DFT results

ordered Hf<sub>0.8</sub>Ti<sub>0.2</sub>C (space group I4/m, tetragonal), carbon vacancy diffusion, path: the easiest that leads in all three directions by r2SCAN on a learned potential's paths -> migration energy for three-dimensional diffusion 4.07 eV
barium ditelluride (space group I4/mcm, tetragonal), barium vacancy diffusion, ion charge: 2, path: the easiest that leads in all three directions by r2SCAN+rVV10 on a learned potential's paths -> migration energy for three-dimensional diffusion 1.23 eV